a free-standing ZrO2 slab (parent phase: polar orthorhombic Pca21, orientation: (011), cation layers: 8) (polar c axis, NH2⁻ groups added to the positive face and H⁺ ions to the negative face, 1 of each per 38 Å² surface cell) was studied in r2SCAN+rVV10 (remark: not checked against measurements), where its CN_eff (cation layer 1 from the polarization's positive face) equals 5.6, its CN_eff (cation layer 2 from the polarization's positive face) equals 6.5, its CN_eff (cation layer 3 from the polarization's positive face) equals 6.8, its CN_eff (cation layer 4 from the polarization's positive face) equals 6.7, its CN_eff (cation layer 5 from the polarization's positive face) equals 6.7 and its CN_eff (cation layer 6 from the polarization's positive face) equals 6.7.
a free-standing HfO2 slab (parent phase: polar orthorhombic Pca21, orientation: (111), cation layers: 5) (polar axis along c, under +1.5% biaxial strain, clean surfaces) was studied in r2SCAN+rVV10 (remark: not checked against measurements), where its CN_eff (cation layer 1 from the polarization's positive face) equals 5.5, its CN_eff (cation layer 2 from the polarization's positive face) equals 6.6, its CN_eff (cation layer 3 from the polarization's positive face) equals 6.6, its CN_eff (cation layer 4 from the polarization's positive face) equals 6.6 and its CN_eff (cation layer 5 from the polarization's positive face) equals 5.6.